Calculated properties

[GGA-PBEsol] Be2Zn3S4Te (space group R3m): lowest q = 0 optical phonon frequency ν_opt (minus sign if imaginary) = 48.27 cm-1, one-third of the trace of the high-frequency dielectric tensor = 6.290, lattice thermal conductivity (κxx + κyy + κzz)/3 at 300 K = 20.83 W/mK, κ_lat ⊥ c at 300 K = 23.43 W/mK, average κL at 300 K (isotopically pure) = 22.69 W/mK, n∞ (orientational average) = 2.508
[GGA-PBEsol] LiTaPtZn (space group F-43m): lowest q = 0 optical phonon frequency ν_opt (minus sign if imaginary) = 162.9 cm-1, ne − no = 0.000
[r²SCAN] ordered Cd0.2Zn0.8Te (space group P3m1): lowest q = 0 optical phonon frequency ν_opt (minus sign if imaginary) = 15.58 cm-1
[PET-OMat-S (machine-learned potential)] CdGa2S4 (space group P-42m): lowest q = 0 optical phonon frequency ν_opt (minus sign if imaginary) = 71.76 cm-1